We ran RPBE//rev-vdW-DF2 on *IrF6 + *H → *IrF5 + *HF on Ir(111) (remark: the saddle is only one stage's, and another may be higher; DFT didn't follow the whole path) and found that its transition-state energy relative to the separately adsorbed reactants is 1.21 eV.

We ran RPBE//rev-vdW-DF2 on cyclo[C(CH2CH3)CH(O)CHCHCHCH]* + O* → cyclo[C(CH2CH2)CH(O)CHCHCHCH]* + OH* on Ru(10-15) and found that its transition-state energy relative to the separately adsorbed reactants is 1.82 eV.

We ran RPBE//rev-vdW-DF2 on TaI5* + AlCl2* → TaI4* + AlCl2I* on Al3Ta(110) (Al termination) (remark: a lower minimum lies just before the saddle) and found that its transition-state energy relative to the separately adsorbed reactants is 0.09 eV.

We ran optB88-vdW//rev-vdW-DF2 on MoF5* + SiH3* → MoF4* + SiH3F* on Mo3Si(110) (Si termination) (remark: the same calculation in rev-vdW-DF2 missed its lab check) and found that its transition-state energy relative to the separately adsorbed reactants is 0.49 eV.

When the reaction Rh(EtCp)(chd)* + O* → Rh(chd)* + cyclo[C(CH2CH3)(O)CHCHCHCH]* on Rh(211) (chd: 1,3-cyclohexadiene) is calculated with r2SCAN+rVV10//rev-vdW-DF2 (remark: the same calculation in rev-vdW-DF2 missed its lab check; a much lower path may exist; only an estimate, as no saddle converged; the slab's lower magnetic state isn't used), the transition-state energy relative to the separately adsorbed reactants is 2.71 eV.

When the reaction CH2CHCH* + O* → CH2CCH* + OH* on Cu(111) is calculated with rev-vdW-DF2 (remark: this method missed its lab check), the transition-state energy relative to the separately adsorbed reactants is 1.09 eV.

We ran optB88-vdW//rev-vdW-DF2 on the reaction MoCp(CO)2(NO)* + O* → Mo(CO)2(NO)* + cyclo[CH(O)CHCHCHCH]* on Mo(110) (remark: the same calculation in rev-vdW-DF2 missed its lab check; the path may rise further; only an estimate, as no saddle converged) and found that its transition-state energy relative to the separately adsorbed reactants is 5.03 eV.

We ran rev-vdW-DF2 on Cl abstraction from Cp2ScCl* by Al(CH3)2Cl* yielding Cp2Sc* and Al(CH3)2Cl2* on the Al/Sc termination of Al3Sc(111) (remark: this method missed its lab check; the path may rise further; only an estimate, as no saddle converged; further bonds break past the saddle; the top lies below the separated reactants or products) and found that its transition-state energy relative to the separately adsorbed reactants is 0.36 eV.

When the reaction W(Cp)* + O* → W(cyclo[CCHCHCHCH])* + OH* on W(110) is calculated with RPBE//rev-vdW-DF2, the transition-state energy relative to the separately adsorbed reactants is 1.76 eV.

We ran rev-vdW-DF2 on the β-Mo2N(001) surface reaction Mo(OH)N(ad) + H(ad) → MoN(ad) + H2O(ad) (Mo/N termination) (remark: this method missed its lab check; the program warned about an electronic state; the saddle is only one stage's, and another may be higher; DFT didn't follow the whole path) and found that its transition-state energy relative to the separately adsorbed reactants is 2.28 eV.

When the reaction Co(acac)* + H* → Co* + Hacac* on Co/Si-terminated CoSi(100) (Hacac: acetylacetone (enol), acac: acetylacetonate) is calculated with RPBE//rev-vdW-DF2 (remark: the saddle is only one stage's, and another may be higher; DFT didn't follow the whole path), the transition-state energy relative to the separately adsorbed reactants is 1.79 eV.

When *CH3N(C)CH2CN(CH3)CH3 + *O → *CH3N(C)CH2CN(CH2)CH3 + *OH on Ni(111) is calculated with RPBE//rev-vdW-DF2, the transition-state energy relative to the separately adsorbed reactants is 1.24 eV.

When the reaction Ti(N(CH3)2)2* + H* → Ti(N(CH3)2)* + HN(CH3)2* on Si/Ti-terminated Ti5Si3(0001) is calculated with RPBE//rev-vdW-DF2 (remark: its magnetic state may differ from rev-vdW-DF2's; the program warned about an electronic state; the saddle is only one stage's, and another may be higher; DFT didn't follow the whole path), the transition-state energy relative to the separately adsorbed reactants is 1.91 eV.

When the step in which surface-bound Al(CH3CH(CH2)CH3)2 and TiBr4 react to leave Al(CH3CH(CH2)CH3)2Br and TiBr3 bound to the aluminum-terminated (110) face of gamma-TiAl is calculated with RPBE//rev-vdW-DF2 (remark: may include the slab's own magnetism; the program warned about an electronic state; close to its periodic image, so may depend on the cell's size; a lower minimum lies just before the saddle), the transition-state energy relative to the separately adsorbed reactants is 0.36 eV.

When the reaction Ir(acac)2* + H* → Ir(acac)* + Hacac* on Al/Ir-terminated IrAl(110) (Hacac: acetylacetone (enol), acac: acetylacetonate) is calculated with rev-vdW-DF2 (remark: this method missed its lab check; the barrier may be far too high, as the path may not begin at the reactant's lowest pose; DFT didn't follow the whole path), the transition-state energy relative to the separately adsorbed reactants is 2.34 eV.

We ran RPBE//rev-vdW-DF2 on the reaction Co(CH3)Cl* + H* → CoCl* + CH4* on Co(0001) (remark: the saddle is only one stage's, and another may be higher; DFT didn't follow the whole path) and found that its transition-state energy relative to the separately adsorbed reactants is 0.66 eV.

When the reaction of adsorbed PtCl2(CO)2 with adsorbed SiH3 to give adsorbed PtCl(CO)2 and SiH3Cl on silicon-terminated PtSi(011) (lattice constants b < a < c) is calculated with rev-vdW-DF2 (remark: this method missed its lab check; a pose with a barely broken bond is lower; the barrier may be far too high, as the path may not begin at the reactant's lowest pose; further bonds break past the saddle), the transition-state energy relative to the separately adsorbed reactants is 0.39 eV.

We ran rev-vdW-DF2 on Al(CH3)2* + TiCl4* → Al(CH3)2Cl* + TiCl3* on Al3Ti(110) (Al termination) (remark: this method missed its lab check; further bonds break past the saddle) and found that its transition-state energy relative to the separately adsorbed reactants is 0.52 eV.

We ran RPBE//rev-vdW-DF2 on NbBr5* + SiH3* → NbBr4* + SiH3Br* on NbSi2(10-12) (Si termination) (remark: the surface itself rearranges; the barrier may be too low, as DFT didn't follow the whole path) and found that its transition-state energy relative to the separately adsorbed reactants is 1.11 eV.

When the reaction Ru(acac)3* + H* → Ru(acac)2* + Hacac* on Ru/Si-terminated CsCl-type RuSi(110) (Hacac: acetylacetone (enol), acac: acetylacetonate) is calculated with r2SCAN+rVV10//rev-vdW-DF2 (remark: the same calculation in rev-vdW-DF2 missed its lab check; the path may rise further; only an estimate, as no saddle converged), the transition-state energy relative to the separately adsorbed reactants is 1.42 eV.

We ran RPBE//rev-vdW-DF2 on the reaction N(CH3)2* + NH3* → HN(CH3)2* + NH2* on the Hf/N-terminated HfN(100) surface (remark: the program warned about an electronic state; a lower minimum lies just before the saddle; the top lies below the separated reactants or products) and found that its transition-state energy relative to the separately adsorbed reactants is 0.03 eV.

We ran optB88-vdW//rev-vdW-DF2 on Al(C2H5)3Cl* + RuCl3* → Al(C2H5)2Cl* + Ru(C2H5)Cl3* on RuAl(100) (Al termination) (remark: the same calculation in rev-vdW-DF2 missed its lab check; a pose with a barely broken bond is lower; a bond is so stretched that an adsorbate may be little more than its pieces; close to its periodic image, so may depend on the cell's size; the barrier may be far too high, as the path may not begin at the reactant's lowest pose; only an estimate, as no saddle converged) and found that its transition-state energy relative to the separately adsorbed reactants is 1.08 eV.

We ran r2SCAN+rVV10//rev-vdW-DF2 on the reaction of adsorbed TaNCl3 with adsorbed H to form adsorbed TaNCl2 and HCl on the N-terminated (10-11) surface of ε-TaN (remark: the same calculation in rev-vdW-DF2 missed its lab check; probably too high; only an estimate, as no saddle converged; a reactant or product has no intact minimum) and found that its transition-state energy relative to the separately adsorbed reactants is 3.20 eV.